Computed values

adsorbed Ni monomer on two Ni monolayers grown pseudomorphically on Ru(0001) by transition-state theory on RPBE (remark: not checked against measurements; it's partly embedded in the top layer; the added element's arrangement is assumed; the prefactor is assumed, and may be tenfold off) -> rate per path of exchange with a surface atom (25 °C) 2.8e+10 s⁻¹, rate per path of exchange with a surface atom (100 °C) 1e+11 s⁻¹, rate per path of exchange with a surface atom (250 °C) 5e+11 s⁻¹
Ni monomer on Zn(0001) by transition-state theory on PBEsol (remark: the same calculation in r2SCAN+rVV10 missed its lab check on barriers; the adatom is partly embedded, or the surface buckles under it; the prefactor is assumed, and may be tenfold off) -> rate per path of exchange with a surface atom (25 °C) 19000 s⁻¹, rate per path of exchange with a surface atom (100 °C) 1.2e+06 s⁻¹, rate per path of exchange with a surface atom (250 °C) 1.5e+08 s⁻¹, rate per path of exchange with a surface atom (400 °C) 2.4e+09 s⁻¹
one Al adatom on strained Ag(111) (εxx = εyy = +1.5%) by transition-state theory on RPBE with r²SCAN+rVV10's prefactor (remark: not checked against measurements; the prefactor is assumed, and may be tenfold off) -> rate per path of exchange with a surface atom (25 °C) 8.6e+06 s⁻¹, rate per path of exchange with a surface atom (100 °C) 1.1e+08 s⁻¹, rate per path of exchange with a surface atom (250 °C) 2e+09 s⁻¹, rate per path of exchange with a surface atom (400 °C) 9.8e+09 s⁻¹
Mn/Cu(110) (single adatom, 3% biaxial compression) by transition-state theory on RPBE with r²SCAN+rVV10's prefactor (remark: not checked against measurements; the prefactor is assumed, and may be tenfold off; only a scale, as the barrier is under 3 kT) -> rate per path of exchange with a surface atom (250 °C) 2.2e+11 s⁻¹, rate per path of exchange with a surface atom (400 °C) 3.6e+11 s⁻¹